Calculated properties

bilayer α-In2Se3 (tetrahedral sides facing away from each other) sliding from AbBcA BaCcB to AbBcA CbAaC stacking (anion sites in capitals, lowest plane first, at a biaxial strain of -1%) was studied in rev-vdW-DF2 (remark: not checked against measurements), where its 2D elastic constant C11 of one layer equals 70.3 N/m and its 2D elastic constant C12 of one layer equals 28.9 N/m.

Within DFT (LDA), antiparallel BL SnS2 in the AbC AcB → AbC BaC sliding transition (compressed along the stacking direction at 2 GPa, stacking written bottom first, anions in caps) (remark: not checked against measurements) is found to have a 2D elastic constant C11 of one layer of 77.5 N/m and a 2D elastic constant C12 of one layer of 18.6 N/m.

Within r2SCAN+rVV10, a parallel bilayer of H-MoTe2 sliding from AbA BcB to AbA CaC stacking (under a vertical pressure of 2 GPa, sites lettered from the bottom, anions in capitals) (remark: not checked against measurements) is found to have a 2D elastic constant C11 of one layer of 90.9 N/m and a 2D elastic constant C12 of one layer of 20.8 N/m.

a 0°-aligned InSe bilayer with one layer shifting laterally from AbbA BccB to AbbA CaaC registry (anion sites in capitals, lowest plane first, at a biaxial strain of -4%) was studied in DFT (LDA) (remark: not checked against measurements), where its 2D elastic constant C11 of one layer equals 73.2 N/m and its 2D elastic constant C12 of one layer equals 26.1 N/m.

bilayer MoS2 (0° twist, sliding from AbA BcB to AbA CaC) (anion sites in capitals, lowest plane first, at a biaxial strain of -4%) was studied in DFT (LDA) (remark: not checked against measurements), where its 2D elastic constant C11 of one layer equals 195.9 N/m and its 2D elastic constant C12 of one layer equals 40.7 N/m.

bilayer MoSe2 (0° twist, sliding from AbA BcB to AbA CaC) (compressed along the stacking direction at 8 GPa, stacking written bottom first, anions in caps) was studied in r2SCAN+rVV10 (remark: not checked against measurements), where its 2D elastic constant C11 of one layer equals 121.0 N/m and its 2D elastic constant C12 of one layer equals 28.0 N/m.

bilayer WSe2 (0° twist, sliding from AbA BcB to AbA CaC) (compressed along the stacking direction at 8 GPa, stacking written bottom first, anions in caps) was studied in DFT (LDA) (remark: not checked against measurements), where its 2D elastic constant C11 of one layer equals 133.7 N/m and its 2D elastic constant C12 of one layer equals 23.4 N/m.

a parallel bilayer of BN sliding from Ab Bc to Ab Ca stacking (sites lettered from the bottom, anions in capitals) was studied in DFT (LDA) (remark: not checked against measurements), where its 2D elastic constant C11 of one layer equals 299.1 N/m and its 2D elastic constant C12 of one layer equals 70.7 N/m.